DFT results

With SCAN, we obtain for a sheet of MoSSe [P-3m1] (2 layers) a calculated smallest direct gap of 1.709 eV.